Computed values

PBEsol on r2SCAN geometries gives an Ru atom inserted into amorphous Ru80P20 (relaxed from the largest voids, mean over sites) (remark: not checked against measurements; a learned potential made the glass) a solution energy relative to bulk Ru of 0.60 eV and an E_sol at the saddle point of the easiest hop, referenced to bulk Ru of 2.11 eV.

PBE0-D3(BJ) on r2SCAN+rVV10 geometries predicts that one HCl molecule in SiO2 (amorphous, low density) (at one cell's lowest site, centred 3.22 Å from the nearest atom of the undisturbed glass, closest contact H to O 1.97 Å) (remark: not checked against measurements; the glass is a bond-switching model) has an incorporation energy relative to the isolated gas species (negative if bound) of -0.45 eV.

PBEsol on rescaled r2SCAN geometries predicts that interstitial H in NTa2 (P-31m) (most stable site, H taken from H2 gas) (remark: not checked against measurements) has a solution energy E_sol excluding zero-point energy of 0.05 eV and an energy of solution corrected for zero-point vibrations using r2SCAN frequencies of 0.06 eV.

DFT (r2SCAN) predicts that an extra Ge atom in amorphous Si3N4 (charge +2, Fermi level at mid-gap, mean over cells' lowest sites) (remark: not checked against measurements; a learned potential made the glass; the guest binds to a flaw of the glass in some cells) has a solution energy relative to bulk Ge of 3.02 eV and a solution energy relative to a free Ge atom of -0.86 eV.

RPBE on rescaled r2SCAN geometries gives F trapped at a vacancy of Ta in TaC (Fm-3m) (F next to 5 Ta and 7 C, host C displaced off the lattice sites, including the vacancy's formation, F taken from HF with release of H2, removed Ta referred to the pure element) (remark: not checked against measurements) a solution energy E_sol excluding zero-point energy of 6.06 eV and an energy of solution corrected for zero-point vibrations using r2SCAN frequencies of 5.99 eV.

rev-vdW-DF2 on r2SCAN+rVV10 geometries predicts that one CO molecule in P-doped silica glass (PSG, atomic P/Si = 1/8, Si32P4O74 supercell) (at one cell's lowest site, centred 3.19 Å from the nearest atom of the undisturbed glass, closest contact C to O 3.13 Å) (remark: not checked against measurements; the glass is a bond-switching model) has an incorporation energy relative to the isolated gas species (negative if bound) of -0.31 eV.

optB86b-vdW on r2SCAN geometries gives Cu on N's site in MoN (Pnma) (remark: not checked against measurements; the perfect host can distort, which makes this less sure) a heat of solution of copper (references: bulk Cu, N2) of 4.66 eV.

optB86b-vdW on r2SCAN geometries gives interstitial Pt in Si2Ti (Fddd) (remark: not checked against measurements) a solution energy of Pt relative to bulk Pt of 1.52 eV.

HSE06 on r2SCAN geometries gives an Co atom inserted into amorphous CaMgSi2O6 (charge +1, Fermi level at mid-gap, mean over cells' lowest sites) (remark: not checked against measurements; a learned potential made the glass; the glass settled further in some cells) a solution energy relative to a free Co atom of -2.65 eV.

HSE06 on r2SCAN geometries predicts that an excess Mo atom dissolved in fluorosilicate glass (SiOF) at 7% F (charge +3, Fermi level at mid-gap, mean over cells' lowest sites) (remark: not checked against measurements; the glass is a bond-switching model) has a solution energy relative to a free Mo atom of 2.32 eV.

DFT (r2SCAN) gives a Co-on-Ta substitution in N2TaTi (I4_1/amd) (an ordered alloy) (remark: not checked against measurements) a dissolution energy of Co with elemental bulk Co and Ta as reference states of 1.39 eV.

DFT (r2SCAN) predicts that a W-on-Zr substitution in NZr (Fm-3m) (remark: not checked against measurements) has a dissolution energy of W with elemental bulk W and Zr as reference states of 4.07 eV.

optB86b-vdW on r2SCAN geometries gives a Pt-on-Ru substitution in AlRu (Pm-3m) (rich limits set by the pure elements or spontaneous vacancies, ignoring other compounds) (remark: not checked against measurements) a Pt impurity formation energy in the Ru-rich limit, referenced to bulk Pt of -1.38 eV and a Pt impurity formation energy in the Al-rich limit, referenced to bulk Pt of -2.64 eV.

HSE06 on r2SCAN geometries gives an K atom inserted into amorphous CaMgSi2O6 (charge +1, Fermi level at mid-gap, mean over cells' lowest sites) (remark: not checked against measurements; a learned potential made the glass) a solution energy relative to a free K atom of -2.55 eV.

r2SCAN+rVV10 on rescaled r2SCAN geometries predicts that vacancy-trapped nitrogen in Nb (Im-3m) (N next to 6 Nb, including the vacancy's formation, N taken from NH3 with release of H2) (remark: not checked against measurements) has a solution energy E_sol excluding zero-point energy of 0.67 eV and an energy of solution corrected for zero-point vibrations using r2SCAN frequencies of 0.25 eV.

RPBE on rescaled r2SCAN geometries gives O bound to the Al vacancy in Al2Au (Fm-3m) (O next to 3 Al, one Au atom moved from its own site to a site of Al, including the vacancy's formation, O taken from O2 gas, removed Al referred to the pure element) (remark: not checked against measurements) a solution energy E_sol excluding zero-point energy of -0.78 eV and an energy of solution corrected for zero-point vibrations using r2SCAN frequencies of -0.76 eV.